- amorphous indium-zinc oxide (5:1 In:Zn), metal atom (of those within 4 Å) whose 1s level changes most at an O vacancy (charge +2): LAK on r2SCAN geometries (remark: such values missed their lab check; a learned potential made the glass; some sites include a lasting rearrangement of the glass) zinc-67 quadrupolar coupling magnitude C_Q averaged across 6 sites where the atom is zinc 37.7 MHz, 6-site minimum of the magnitude of C_Q = eQV_zz/h for Zn-67 where the atom in question is Zn 24.5 MHz, maximum magnitude of the ⁶⁷Zn quadrupolar coupling constant C_Q over 6 sites where that atom is Zn 56.1 MHz, site-to-site variation in the absolute ⁶⁷Zn quadrupole coupling constant C_Q (1σ, 6 zinc sites) 10.5 MHz
- adsorbate-free Pt(111), Cl atom (in Cl2Ti; bonded to Ti; one of 2 alike) of the adsorbed product of the step TiCl3* → TiCl2* + Cl* (earlier: TiCl4 dissociates at its bond to Cl), adsorbed at an areal density of 0.94/nm²: RPBE ΔSCF on r2SCAN+rVV10 geometries (remark: not checked against measurements; the program warned about the relaxation's electronic state; the product may have lower forms) ΔBE(Cl 2p3/2) vs. Cl bonded to Ti in TiCl4(g) (adsorbate-free surface work function Φ added) -2.43 eV